compound & space group & case & theory & remark & surface energy [J/m²] & measured \\
\hline
wurtzite InN & P63mc & (10-10) surface, 9.1 Å film & LDA & - & 1.51 & - \\
Zn3SSeTe & P3m1, trigonal & (11-20) facet, 4.1 Å slab & PET-OMAD-S+D3(BJ) (machine-learned potential) & - & 0.51 & - \\
CdMg3O4 & Cm & (010) surface, 8.4 Å film & MACE-MPA-0+D3(BJ) (machine-learned potential) & - & 1.41 & - \\
titanium monosilicide (TiSi) & Cmmm, orthorhombic & (010) facet, 6.3 Å slab & PET-OMat-S (machine-learned potential) & - & 1.02 & - \\
CoPtSi2 & Pmn21, orthorhombic & (100) facet, 10.3 Å slab & r2SCAN & doubtful: it includes the strain energy of another functional's geometry & 2.10 & - \\
Be2MnCo & Fm-3m, cubic & (110) facet, 3.7 Å slab & optB88-vdW & doubtful: it includes the strain energy of another functional's geometry & 2.49 & - \\
SrAgAs & P63/mmc, hexagonal & (11-20) facet, 6.7 Å slab & revPBE+D3(BJ) & doubtful: it includes the strain energy of another functional's geometry & 1.34 & - \\
Ru2Pt & Immm, orthorhombic & (001) facet, 4.1 Å slab & PBEsol & - & 3.39 & - \\
VSiC2 & P3m1, trigonal & (11-20) facet, 4.7 Å slab & PBEsol & - & 2.45 & - \\
palladium (Pd) & - & (111) facet, 20.1 Å slab & PBEsol & - & 1.69 & Pd (fcc, Fm-3m): mean surface energy = 2.1 J/m² \\
Ta2AsP & Imm2, orthorhombic & (010) facet, 8.4 Å slab & optB88-vdW & doubtful: it includes the strain energy of another functional's geometry & 2.72 & - \\
4H-zinc monoselenide & P63mc, hexagonal & (10-10) facet, 3.5 Å slab & PBEsol & - & 0.33 & ZnSe (F-43m): surface energy = 0.6 J/m² ((110) face, fracture energy, fracture experiments) \\
MnP-type NiSi & Pnma & (110) surface, 5.6 Å film & PBEsol & - & 2.26 & - \\
Li5In4 & P-3m1, trigonal & (10-10) facet, 8.2 Å slab & PBEsol & doubtful: the cells may differ in a second way, such as a distortion that only some of them made, so their differences needn't come from the stated change & 0.70 & - \\
wurtzite AlP & P63mc & (10-10) surface, 16.7 Å film & SevenNet-l3i5+D3(BJ) (machine-learned potential) & - & 1.05 & - \\
CaMgO4 & P21/c, monoclinic & (001) facet, 5.2 Å slab & PBEsol & - & 0.70 & - \\